[r²SCAN+U] Ca2Os2O7 (Fd-3m): magnetic moment = 0.00 μB/atom
[r²SCAN+rVV10] Ni6P2S (P-62m): theoretical VBM–CBM gap = 0.00 eV
[r2SCAN] Ti5Re3Ru (P3m1) (remark: the magnetic order is undecided): magnetic moment = 0.00 μB/atom
[r2SCAN] rhombohedral In2O3, (01-12) face: IP = 6.17 eV; vs measured: In2O3 (Ia-3): ionisation energy = 8.15 eV
[r2SCAN] Be2Si2C3 (P42/nmc), (103) face: E_surf = 2.48 J/m2
[r2SCAN] Li3NbO4 (Pnma): shear modulus μ = 30 GPa, elastic modulus = 77 GPa
[the study of adsorption in HSE06+D4 (starting from r²SCAN's structures)] Nb2O5 (Pmmn), (001) face, slab: large: E_ads of OH (HSE06+D4) = 2.14 eV
[HSE06] Ra3SnSi3Se (C2/m): theoretical VBM–CBM gap = 0.97 eV